amorphous silicon aluminum oxide (Al/(Si+Al) = 0.33) was studied in r2SCAN+rVV10 (remark: a learned potential made the glass), where its density (d) equals 2.305 g/cm3, its Young's modulus (Y) equals 81.2 GPa, its mean cation coordination number equals 4.04, its bond length averaged over all bonds equals 1.667 Å and its formation energy per atom equals -3.00 eV/atom. Within r2SCAN+rVV10, amorphous Si oxynitride with 27% N (remark: a learned potential made the glass) is found to have a density (d) of 2.531 g/cm3, a Young's modulus (Y) of 114 GPa, a mean cation coordination number of 3.99, a bond length averaged over all bonds of 1.662 Å and a formation energy per atom of -2.36 eV/atom. amorphous Se-Sb-As (20 at.% Sb and 7 at.% As, balance Se) was studied in r2SCAN+rVV10 (remark: a learned potential made the glass), where its density (d) equals 4.869 g/cm3, its Young's modulus (Y) equals 17.8 GPa, its bond length averaged over all bonds equals 2.538 Å and its formation energy per atom equals -0.0558 eV/atom. Within r2SCAN+rVV10, amorphous boron silicon yttrium oxide (Si/(B+Si+Y) = 0.33, Y/(B+Si+Y) = 0.25) (remark: a learned potential made the glass) is found to have a density (d) of 3.102 g/cm3, a Young's modulus (Y) of 69.5 GPa, a mean cation coordination number of 4.26, a bond length averaged over all bonds of 1.819 Å and a formation energy per atom of -3.03 eV/atom. amorphous tin germanium tungsten oxide (Ge/(Sn+Ge+W) = 0.29, W/(Sn+Ge+W) = 0.2) was studied in r2SCAN+rVV10 (remark: a learned potential made the glass), where its density (d) equals 5.782 g/cm3, its Young's modulus (Y) equals 79.1 GPa, its mean cation coordination number equals 5.24, its bond length averaged over all bonds equals 1.951 Å and its formation energy per atom equals -1.81 eV/atom. amorphous silicon germanium oxide (Si0.53Ge0.47O2) was studied in r2SCAN+rVV10 (remark: a learned potential made the glass), where its density (d) equals 2.840 g/cm3, its Young's modulus (Y) equals 53.7 GPa, its mean cation coordination number equals 4.02, its bond length averaged over all bonds equals 1.681 Å and its formation energy per atom equals -2.37 eV/atom. amorphous silicon boron sodium oxide (B/(Si+B+Na) = 0.27, Na/(Si+B+Na) = 0.17) was studied in r2SCAN+rVV10 (remark: a learned potential made the glass), where its density (d) equals 2.094 g/cm3, its bond length averaged over all bonds equals 1.732 Å and its formation energy per atom equals -2.77 eV/atom. amorphous hafnium lutetium silicon tantalum oxide (Lu/(Hf+Lu+Si+Ta) = 0.11, Si/(Hf+Lu+Si+Ta) = 0.11, Ta/(Hf+Lu+Si+Ta) = 0.05) was studied in r2SCAN+rVV10 (remark: a learned potential made the glass), where its density (d) equals 8.771 g/cm3, its Young's modulus (Y) equals 125 GPa, its mean cation coordination number equals 6.12, its bond length averaged over all bonds equals 2.088 Å and its formation energy per atom equals -3.61 eV/atom.